According to r²SCAN, Na2K2SiO4 (C2/m) has a theoretical bandgap energy of 0.99 eV. According to GGA-PBEsol, Bi3Au4Sr4Sb (P-43m) has a cell volume per atom of 28.9 Å³ per atom.